## NdRhZn [Pnma]
r²SCAN results
states at the Fermi level: 0.47 per eV per atom

## CuAu6Al [Cmmm]
r²SCAN results
mean Bader charge (Cu): 0.40 e
mean Bader charge (Au): -0.38 e
mean Bader charge (Al): 1.91 e

## C7H15N3O5 [P21]
r²SCAN+rVV10 results
energy above hull: 109 meV/atom
cohesive energy: 4.45 eV/atom
density: 1.54 g/cm³

## CuCd(AsO4)(OH) [Pnma]
r²SCAN shifted to the HSE06 gap results
refractive index at long wavelengths: 1.87
electronic permittivity: 3.48
refractive index at 589 nm: 1.90
birefringence at long wavelengths: 0.025
birefringence at 589 nm: 0.030
Abbe number: 28